Relaxed structures from a DFT study of interstitial Cl at the perfect screw dislocation in Ge (Fd-3m)

They can include metastable forms and reference structures, such as a clean host or a free molecule. Learned potentials proposed many of the starting structures, and made any amorphous part.

The host after the guest has left (Ge576), relaxed in r2SCAN:
576
Lattice="21.2816 -19.7002 2.0054 20.7081 19.7002 -2.014 0 0 16.0607" pbc="T T T"
Ge 30.158 10.276 -0.921
Ge 13.866 6.896 -0.669
Ge 27.819 7.044 -0.703
Ge 13.869 9.354 -0.741
Ge 27.824 9.494 -0.726
Ge 16.189 10.188 -0.609
Ge 16.192 12.643 -0.6
Ge 25.479 13.593 -0.592
Ge 18.55 6.132 -0.485
Ge 25.512 6.196 -0.514
Ge 20.863 6.978 -0.46
Ge 20.851 9.437 -0.52
Ge 23.166 10.285 -0.547
Ge 23.16 12.746 -0.515
Ge 18.502 13.494 -0.502
Ge 25.53 3.739 -0.35
Ge 18.487 15.952 -0.391
Ge 20.791 16.81 -0.352
Ge 23.225 2.886 -0.278
Ge 18.582 3.674 -0.326
Ge 20.739 19.266 -0.117
Ge 14.194 -0.484 0.047
Ge 16.452 0.371 -0.032
Ge 5.849 0.462 0.061
Ge 30.073 0.559 0.289
Ge 5.727 2.912 0.336
Ge 36.084 3.616 0.303
Ge 25.751 -3.671 0.408
Ge 14.117 -2.947 0.371
Ge 33.772 2.746 0.523
Ge 28.069 -2.823 0.551
Ge 8.056 3.662 0.604
Ge 11.837 -3.881 0.669
Ge 8.048 6.141 0.716
Ge 11.824 -6.301 0.758
Ge 30.459 -6.981 0.855
Ge 31.363 6.937 0.997
Ge 10.357 9.409 0.997
Ge 31.364 9.41 1.013
Ge 9.465 -6.969 1.127
Ge 10.361 6.943 1.078
Ge 32.776 -6.182 1.202
Ge 12.693 10.182 1.22
Ge 32.781 -3.705 1.291
Ge 28.997 6.277 1.282
Ge 26.669 10.293 1.328
Ge 7.062 -2.777 1.444
Ge 12.753 2.789 1.398
Ge 29.029 3.86 1.394
Ge 15.047 6.1 1.392
Ge 17.356 9.395 1.429
Ge 24.343 9.469 1.446
Ge 26.667 12.761 1.366
Ge 15.024 13.432 1.396
Ge 35.128 -2.982 1.512
Ge 15.067 3.637 1.549
Ge 17.366 6.936 1.491
Ge 24.353 7.008 1.5
Ge 19.672 10.237 1.481
Ge 19.663 12.694 1.509
Ge 21.975 13.542 1.511
Ge 4.745 -3.64 1.555
Ge 26.737 2.915 1.647
Ge 22.039 6.161 1.559
Ge 21.948 15.999 1.637
Ge 10.758 -0.574 1.669
Ge 19.766 2.849 1.717
Ge 22.074 3.701 1.713
Ge 35.046 -0.544 1.756
Ge 37.352 0.349 1.898
Ge 2.309 0.43 1.946
Ge 26.647 0.449 1.94
Ge 17.544 -0.464 2.038
Ge 24.385 -0.404 2.009
Ge 12.975 0.361 1.96
Ge 19.845 0.394 1.991
Ge 6.978 -0.342 2.102
Ge 20.073 -16.848 2.174
Ge 22.37 -15.99 2.233
Ge 37.368 2.807 2.185
Ge 22.238 -3.708 2.301
Ge 17.596 -2.921 2.276
Ge 24.544 -2.852 2.348
Ge 4.566 3.735 2.347
Ge 22.323 -13.533 2.405
Ge 19.954 -7.011 2.432
Ge 22.269 -6.166 2.442
Ge 15.289 -3.767 2.381
Ge 17.656 -12.776 2.456
Ge 24.637 -12.692 2.489
Ge 17.647 -10.314 2.519
Ge 24.634 -10.232 2.529
Ge 19.965 -9.471 2.472
Ge 15.301 -6.225 2.521
Ge 15.335 -13.619 2.558
Ge 26.955 -6.93 2.61
Ge 10.623 -2.899 2.615
Ge 12.985 -9.51 2.75
Ge 26.95 -9.388 2.672
Ge 12.988 -7.058 2.749
Ge 29.314 -3.661 2.68
Ge 9.203 3.001 2.745
Ge 29.293 -6.135 2.8
Ge 32.623 3.591 2.832
Ge 30.109 0.591 2.93
Ge 32.568 6.068 2.938
Ge 9.107 0.593 3.036
Ge 30.187 10.222 3.089
Ge 33.977 -7.067 3.21
Ge 8.296 -6.133 3.202
Ge 11.548 6.106 3.16
Ge 8.313 -3.656 3.295
Ge 31.632 -2.902 3.318
Ge 30.248 2.986 3.323
Ge 11.553 3.635 3.306
Ge 13.859 9.39 3.285
Ge 27.842 9.472 3.314
Ge 13.87 6.925 3.356
Ge 27.849 7.012 3.352
Ge 16.186 10.202 3.421
Ge 16.179 12.658 3.441
Ge 25.475 13.578 3.405
Ge 36.315 -3.828 3.498
Ge 18.541 6.122 3.525
Ge 25.528 6.19 3.505
Ge 20.856 6.97 3.546
Ge 20.846 9.429 3.49
Ge 23.163 10.275 3.46
Ge 23.157 12.735 3.493
Ge 18.493 13.502 3.523
Ge 38.606 -2.94 3.636
Ge 3.542 -2.84 3.618
Ge 16.259 2.807 3.615
Ge 18.473 15.96 3.642
Ge 23.26 2.884 3.741
Ge 18.569 3.662 3.673
Ge 25.578 3.732 3.655
Ge 20.777 16.816 3.678
Ge 38.581 -0.483 3.851
Ge 27.987 -0.353 3.887
Ge 34.069 0.258 3.881
Ge 40.875 0.383 3.926
Ge 20.707 19.27 3.944
Ge 3.383 -0.396 3.955
Ge 21.013 -0.43 4.028
Ge 16.31 0.36 3.988
Ge 23.299 0.429 4.008
Ge 5.64 0.457 4.046
Ge 13.991 -0.502 4.095
Ge 23.553 -16.815 4.213
Ge 18.943 -16.031 4.219
Ge 31.801 -0.572 4.233
Ge 36.275 3.623 4.246
Ge 18.766 -3.742 4.3
Ge 21.073 -2.886 4.278
Ge 18.841 -13.576 4.436
Ge 21.156 -12.726 4.429
Ge 18.79 -6.201 4.435
Ge 25.747 -3.651 4.419
Ge 14.112 -2.952 4.385
Ge 5.717 2.919 4.363
Ge 25.811 -13.51 4.498
Ge 21.143 -10.267 4.481
Ge 16.48 -9.503 4.549
Ge 23.462 -9.425 4.523
Ge 16.475 -7.043 4.515
Ge 23.454 -6.963 4.475
Ge 28.065 -2.791 4.533
Ge 14.171 -12.805 4.637
Ge 25.773 -6.118 4.572
Ge 11.778 -3.699 4.643
Ge 34.085 2.631 4.567
Ge 28.13 -12.696 4.678
Ge 14.165 -10.348 4.703
Ge 28.127 -10.24 4.696
Ge 7.995 3.853 4.667
Ge 8.001 6.272 4.748
Ge 11.778 -6.18 4.756
Ge 30.459 -7 4.877
Ge 30.454 -9.459 4.952
Ge 10.36 9.42 5.015
Ge 31.371 9.355 5.045
Ge 9.471 -6.995 5.143
Ge 31.379 6.854 5.067
Ge 10.355 6.96 5.089
Ge 32.812 -6.312 5.203
Ge 32.824 -3.894 5.27
Ge 29.033 6.142 5.326
Ge 12.688 10.203 5.268
Ge 26.65 10.313 5.328
Ge 7.069 -2.813 5.416
Ge 12.765 2.751 5.444
Ge 15.047 6.082 5.405
Ge 17.359 9.389 5.446
Ge 26.652 12.77 5.376
Ge 35.154 -3.081 5.507
Ge 29.113 3.67 5.471
Ge 17.366 6.927 5.507
Ge 24.341 7.007 5.503
Ge 24.336 9.467 5.454
Ge 19.677 10.233 5.495
Ge 19.669 12.694 5.524
Ge 15.013 13.457 5.452
Ge 21.985 13.543 5.523
Ge 4.752 -3.662 5.554
Ge 15.08 3.615 5.566
Ge 22.028 6.163 5.564
Ge 21.96 16.003 5.649
Ge 9.076 0.545 5.676
Ge 19.747 2.846 5.714
Ge 26.761 2.905 5.677
Ge 22.049 3.704 5.7
Ge 35.281 -0.671 5.753
Ge 37.486 0.337 5.903
Ge 26.855 0.455 5.927
Ge 17.537 -0.469 5.999
Ge 6.857 -0.386 5.963
Ge 24.526 -0.398 6.02
Ge 2.297 0.429 6.026
Ge 19.82 0.391 5.973
Ge 12.857 0.317 6.122
Ge 20.129 -16.859 6.181
Ge 22.41 -16 6.244
Ge 37.478 2.805 6.177
Ge 22.251 -3.698 6.32
Ge 17.586 -2.925 6.28
Ge 22.338 -13.542 6.42
Ge 15.281 -3.775 6.398
Ge 24.564 -2.846 6.374
Ge 4.55 3.734 6.376
Ge 17.66 -12.769 6.483
Ge 24.649 -12.697 6.505
Ge 17.653 -10.309 6.541
Ge 24.635 -10.24 6.545
Ge 19.97 -9.463 6.492
Ge 19.961 -7.004 6.452
Ge 15.297 -6.234 6.528
Ge 22.277 -6.158 6.46
Ge 15.346 -13.629 6.593
Ge 26.947 -6.96 6.619
Ge 9.205 2.869 6.614
Ge 12.971 -9.512 6.731
Ge 26.959 -9.425 6.681
Ge 12.973 -7.05 6.712
Ge 29.264 -3.671 6.666
Ge 29.269 -6.141 6.808
Ge 10.626 -3.027 6.774
Ge 31.709 -0.601 6.87
Ge 10.727 -0.617 7.054
Ge 34.031 2.582 7.124
Ge 30.154 10.275 7.062
Ge 8.27 -6.12 7.197
Ge 31.609 -3.011 7.183
Ge 11.528 6.101 7.168
Ge 32.478 6.135 7.155
Ge 33.967 -7.04 7.279
Ge 8.273 -3.653 7.326
Ge 11.514 3.627 7.289
Ge 27.816 7.031 7.318
Ge 13.868 9.354 7.293
Ge 27.826 9.483 7.291
Ge 13.866 6.896 7.364
Ge 16.187 10.192 7.439
Ge 25.484 13.589 7.427
Ge 18.552 6.128 7.542
Ge 25.506 6.188 7.504
Ge 20.854 9.434 7.507
Ge 23.17 10.281 7.474
Ge 16.186 12.651 7.461
Ge 23.164 12.742 7.51
Ge 18.499 13.497 7.538
Ge 36.283 -3.792 7.563
Ge 3.565 -2.845 7.623
Ge 33.939 0.19 7.593
Ge 16.282 2.816 7.64
Ge 25.508 3.729 7.638
Ge 20.864 6.974 7.562
Ge 38.585 -2.932 7.675
Ge 23.208 2.879 7.723
Ge 30.048 2.916 7.651
Ge 18.586 3.67 7.69
Ge 18.477 15.956 7.655
Ge 20.783 16.812 7.689
Ge 38.541 -0.478 7.925
Ge 20.722 19.267 7.929
Ge 3.525 -0.397 7.981
Ge 20.981 -0.436 8.013
Ge 16.451 0.37 7.995
Ge 23.282 0.422 7.967
Ge 40.821 0.391 7.984
Ge 14.194 -0.483 8.073
Ge 27.874 -0.395 8.062
Ge 5.842 0.468 8.097
Ge 36.108 3.582 8.094
Ge 32.254 3.838 8.131
Ge 19.019 -16.03 8.227
Ge 23.529 -16.814 8.265
Ge 18.755 -3.741 8.31
Ge 21.061 -2.89 8.287
Ge 18.861 -13.58 8.446
Ge 21.166 -12.725 8.44
Ge 18.777 -6.201 8.447
Ge 25.75 -3.674 8.441
Ge 14.116 -2.947 8.399
Ge 30.09 0.545 8.381
Ge 5.721 2.916 8.382
Ge 25.813 -13.508 8.527
Ge 21.148 -10.269 8.494
Ge 23.463 -9.427 8.538
Ge 16.461 -7.047 8.532
Ge 23.451 -6.97 8.491
Ge 16.461 -9.509 8.564
Ge 25.77 -6.135 8.586
Ge 28.067 -2.827 8.585
Ge 8.053 3.665 8.643
Ge 14.108 -12.801 8.67
Ge 28.125 -12.672 8.748
Ge 14.128 -10.325 8.715
Ge 28.125 -10.218 8.744
Ge 11.836 -3.88 8.695
Ge 8.048 6.144 8.749
Ge 11.821 -6.299 8.782
Ge 30.455 -6.974 8.887
Ge 30.46 -9.442 8.97
Ge 10.358 9.415 9.028
Ge 9.461 -6.97 9.124
Ge 10.362 6.947 9.11
Ge 31.272 7.152 9.082
Ge 31.305 9.566 9.069
Ge 32.768 -6.164 9.232
Ge 12.693 10.193 9.25
Ge 32.753 -3.679 9.318
Ge 28.95 6.305 9.338
Ge 26.666 10.296 9.345
Ge 12.759 2.789 9.427
Ge 15.051 6.098 9.422
Ge 26.668 12.763 9.387
Ge 15 13.5 9.434
Ge 35.077 -2.902 9.535
Ge 7.065 -2.776 9.461
Ge 28.772 3.881 9.484
Ge 17.372 6.93 9.522
Ge 24.344 7.008 9.519
Ge 17.363 9.387 9.461
Ge 24.343 9.468 9.469
Ge 19.678 10.233 9.511
Ge 19.669 12.692 9.54
Ge 21.982 13.538 9.539
Ge 4.75 -3.643 9.579
Ge 15.076 3.636 9.577
Ge 22.033 6.159 9.582
Ge 10.761 -0.574 9.694
Ge 19.758 2.845 9.736
Ge 26.561 2.911 9.703
Ge 22.059 3.699 9.724
Ge 21.954 15.995 9.666
Ge 34.961 -0.429 9.773
Ge 37.299 0.359 9.921
Ge 24.369 -0.416 10.038
Ge 2.296 0.43 9.988
Ge 12.977 0.362 9.988
Ge 19.844 0.392 10.015
Ge 26.623 0.443 9.967
Ge 17.543 -0.463 10.064
Ge 6.982 -0.342 10.126
Ge 37.157 2.806 10.189
Ge 20.071 -16.854 10.253
Ge 22.368 -15.994 10.297
Ge 22.23 -3.715 10.332
Ge 17.597 -2.919 10.304
Ge 22.326 -13.536 10.442
Ge 15.29 -3.761 10.409
Ge 24.535 -2.861 10.379
Ge 4.553 3.734 10.397
Ge 17.649 -12.793 10.483
Ge 24.639 -12.693 10.523
Ge 17.64 -10.327 10.545
Ge 19.959 -9.478 10.5
Ge 19.949 -7.018 10.462
Ge 15.3 -6.216 10.55
Ge 22.263 -6.172 10.472
Ge 15.329 -13.657 10.565
Ge 24.634 -10.233 10.563
Ge 26.952 -6.93 10.643
Ge 10.626 -2.896 10.642
Ge 26.95 -9.388 10.705
Ge 29.3 -3.656 10.717
Ge 32.273 3.903 10.687
Ge 12.967 -9.487 10.78
Ge 12.987 -7.04 10.777
Ge 29.289 -6.131 10.834
Ge 9.211 3.002 10.776
Ge 30.079 0.64 11.019
Ge 32.457 6.3 11.009
Ge 9.111 0.593 11.062
Ge 30.137 10.336 11.135
Ge 33.973 -7.051 11.237
Ge 8.292 -6.122 11.21
Ge 11.552 6.108 11.189
Ge 8.313 -3.65 11.309
Ge 11.561 3.636 11.335
Ge 13.862 9.394 11.311
Ge 31.608 -2.881 11.358
Ge 30.055 3.062 11.364
Ge 13.874 6.927 11.384
Ge 27.804 7.052 11.39
Ge 27.818 9.509 11.352
Ge 16.186 10.212 11.441
Ge 25.481 13.576 11.433
Ge 36.26 -3.73 11.547
Ge 25.494 6.206 11.54
Ge 20.852 9.426 11.519
Ge 23.168 10.272 11.49
Ge 16.175 12.674 11.452
Ge 23.164 12.731 11.522
Ge 18.493 13.509 11.546
Ge 3.549 -2.844 11.645
Ge 16.268 2.808 11.646
Ge 18.547 6.116 11.555
Ge 20.86 6.967 11.577
Ge 38.579 -2.914 11.671
Ge 18.579 3.658 11.706
Ge 25.464 3.749 11.704
Ge 18.47 15.97 11.66
Ge 20.778 16.819 11.7
Ge 23.186 2.883 11.781
Ge 38.528 -0.455 11.889
Ge 27.958 -0.338 11.926
Ge 33.932 0.413 11.92
Ge 3.388 -0.401 11.983
Ge 16.314 0.363 12.018
Ge 23.282 0.427 12.034
Ge 40.832 0.394 11.962
Ge 20.703 19.274 11.96
Ge 13.995 -0.497 12.125
Ge 21.002 -0.434 12.057
Ge 5.645 0.452 12.074
Ge 18.798 -16.04 12.245
Ge 23.534 -16.817 12.276
Ge 18.762 -3.743 12.33
Ge 21.067 -2.889 12.308
Ge 31.745 -0.561 12.321
Ge 36.024 3.649 12.314
Ge 14.116 -2.945 12.415
Ge 5.729 2.915 12.394
Ge 33.679 2.853 12.415
Ge 18.827 -13.583 12.464
Ge 25.81 -13.51 12.533
Ge 21.146 -12.735 12.458
Ge 21.135 -10.273 12.51
Ge 16.473 -7.039 12.542
Ge 23.449 -6.966 12.506
Ge 18.787 -6.201 12.463
Ge 25.739 -3.65 12.452
Ge 14.133 -12.798 12.65
Ge 16.472 -9.499 12.57
Ge 23.455 -9.429 12.554
Ge 25.769 -6.118 12.604
Ge 28.054 -2.78 12.57
Ge 28.13 -12.694 12.711
Ge 14.156 -10.339 12.72
Ge 28.129 -10.237 12.728
Ge 11.781 -3.686 12.674
Ge 8.003 3.853 12.696
Ge 11.776 -6.162 12.789
Ge 8.004 6.272 12.779
Ge 30.463 -6.99 12.908
Ge 30.457 -9.452 12.983
Ge 10.364 9.422 13.043
Ge 10.358 6.961 13.118
Ge 31.305 7.049 13.073
Ge 31.33 9.492 13.075
Ge 9.447 -6.916 13.185
Ge 32.816 -6.294 13.232
Ge 32.821 -3.871 13.298
Ge 29.003 6.187 13.35
Ge 12.692 10.206 13.294
Ge 7.077 -2.821 13.447
Ge 15.05 6.083 13.434
Ge 26.642 10.329 13.375
Ge 26.647 12.782 13.418
Ge 12.773 2.752 13.475
Ge 28.972 3.709 13.488
Ge 17.37 6.926 13.533
Ge 24.333 7.015 13.549
Ge 17.362 9.388 13.464
Ge 24.332 9.474 13.495
Ge 19.68 10.233 13.522
Ge 19.672 12.694 13.545
Ge 15.014 13.478 13.454
Ge 21.989 13.542 13.549
Ge 4.758 -3.665 13.582
Ge 35.096 -2.915 13.562
Ge 15.087 3.616 13.597
Ge 22.024 6.165 13.605
Ge 9.081 0.543 13.702
Ge 26.663 2.923 13.699
Ge 21.964 16.003 13.67
Ge 35.172 -0.437 13.842
Ge 19.74 2.848 13.763
Ge 22.037 3.708 13.762
Ge 17.538 -0.467 14.032
Ge 6.864 -0.392 13.989
Ge 24.505 -0.398 14.049
Ge 2.296 0.428 14.046
Ge 19.82 0.392 14.008
Ge 37.443 0.372 13.958
Ge 26.818 0.471 13.953
Ge 20.003 -16.851 14.224
Ge 12.86 0.318 14.154
Ge 22.327 -16.004 14.283
Ge 17.588 -2.921 14.312
Ge 37.245 2.817 14.26
Ge 15.284 -3.769 14.429
Ge 22.244 -3.699 14.351
Ge 24.555 -2.845 14.405
Ge 4.546 3.732 14.391
Ge 22.323 -13.545 14.451
Ge 17.648 -12.764 14.498
Ge 24.64 -12.702 14.536
Ge 19.964 -9.464 14.519
Ge 19.957 -7.005 14.481
Ge 22.273 -6.159 14.49
Ge 15.326 -13.598 14.604
Ge 17.645 -10.304 14.562
Ge 24.629 -10.243 14.575
Ge 26.947 -6.96 14.649
Ge 15.301 -6.226 14.557
Ge 9.214 2.867 14.641
Ge 26.955 -9.426 14.711
Ge 12.978 -7.037 14.741
Ge 29.267 -3.667 14.7
Ge 32.495 3.644 14.724
Ge 12.972 -9.497 14.761
Ge 29.27 -6.139 14.84
Ge 10.627 -3.024 14.81
Ge 32.517 6.118 14.945
Ge 31.729 -0.61 14.962
Ge 10.73 -0.615 15.087
Ge 31.621 -3.024 15.23
Ge 11.53 6.101 15.196
Ge 33.973 -7.037 15.302
Ge 8.266 -6.104 15.26
Ge 11.519 3.628 15.317
Ge 8.272 -3.642 15.375
Ge 30.195 2.899 15.466
Ge 36.283 -3.764 15.552
Ge 3.57 -2.847 15.648
Ge 38.59 -2.921 15.692
Ge 16.28 2.817 15.679
Ge 33.875 0.327 15.837
Ge 38.551 -0.468 15.947
Ge 3.531 -0.398 16.001
Ge 20.982 -0.431 16.049
Ge 23.283 0.428 16.006
Ge 40.831 0.394 16
Ge 27.856 -0.39 16.076
Ge 23.519 -16.813 16.271
Ge 18.853 -16.027 16.281
Ge 18.757 -3.736 16.342
Ge 21.062 -2.885 16.32
Ge 18.834 -13.572 16.474
Ge 21.15 -12.73 16.468
Ge 21.14 -10.272 16.523
Ge 23.45 -6.97 16.521
Ge 18.78 -6.196 16.478
Ge 25.811 -13.511 16.554
Ge 16.471 -9.5 16.592
Ge 23.457 -9.429 16.567
Ge 16.465 -7.04 16.561
Ge 25.77 -6.134 16.615
Ge 14.142 -12.783 16.674
Ge 14.143 -10.314 16.741
Ge 28.124 -12.674 16.776
Ge 28.124 -10.221 16.772
Ge 30.461 -9.448 16.998
